DFT results

At the PBEsol level, orthorhombic Co2Si shows a magnetic moment of 0.13 μB/atom.
At the PBE level, rhombohedral TiBiSc2O6 [R3] shows a largest local magnetic moment (spin contribution) of 0.157 μB.
At the PBE level, WRuN2 [P3m1] shows a DOS within ~0.2 eV of E_F of 0.572 states/eV per atom.
At the HSE06@PBE level, orthorhombic RbAu2Br3 [Cmcm] shows a theoretical minimum direct band gap of 2.326 eV.
At the PW91 level, monoclinic CdSr3F8 [C2/m] shows a theoretical minimum direct band gap of 5.121 eV.
At the SevenNet-l3i5 (machine-learned potential) level, tetragonal HfSn3Se8 [I-42m] (remark: without LO-TO splitting) shows a maximum zone-center phonon frequency (no LO-TO splitting) of 213 cm^-1.
At the PBEsol level, cubic KMg2Ga [F-43m] (remark: without LO-TO splitting) shows a maximum zone-center phonon frequency (no LO-TO splitting) of 192 cm^-1.
According to r2SCAN, orthorhombic In4Al2P5As [Pmm2] has a cell volume per atom of 24.3 Å³ per atom.
At the PBEsol level, Si3C2Ge [Imm2] (+1.6% uniaxial strain along [100]) shows a DOS within ~0.2 eV of E_F of 0.129 states/eV per atom and a uniaxial stress (tension positive) of 3.289 GPa.
At the PET-OMat-S (machine-learned potential) level, tetragonal MnFe3Pd2Co2 [P4mm] (remark: without LO-TO splitting) shows a maximum zone-center phonon frequency (no LO-TO splitting) of 270 cm^-1.
According to r2SCAN+D3(BJ)-ATM, orthorhombic ordered Zr0.25Ti0.75O2 [Cmmm] has a cell volume per atom of 10.9 Å³ per atom.
According to HSE06@PBE, monoclinic Mg3Al2N4 [C2/c] (-2.25% biaxial strain in the (010) plane, other dimensions held) has a theoretical minimum direct band gap of 4.373 eV.